Simulation summary

Within r2SCAN+rVV10, the etch step (*C)2(*CF)CF + HF(g) → (*C)2CF2 + *CHF (HF breaking the C-C dimer bond) on (2×1)-reconstructed diamond(100), dimer atoms each terminated by one F (periodic slab with a lateral area of 1.01 nm²) is found to have a final-state length of the newly formed C–F bond of 1.42 Å and a final-state length of the newly formed C–H bond of 1.02 Å.